Calculated properties

Crystal  System  Functional  Remark  Optical level for charge +2 to +1, above the valence-band maximum of monoclinic HfO2 [eV]  Franck-Condon shift in the final state of the +2 → +1 charge transition [eV]  Configuration coordinate displacement ΔQ for the +2/+1 transition [amu^½ Å]
interstitial-type H defect near the interface of a monoclinic HfO2(001) layer on non-crystalline SiO2  0.6 Å into the monoclinic HfO2 from interface 2, bonded to 1 O at charge +2, bonded to 1 Hf + 1 Si at charge -1  hybrid DFT (HSE06)  one site in one model; one charge is only metastable; its depth differs with its charge; this method missed its lab check; includes rebonding  3.17  3.50  11.4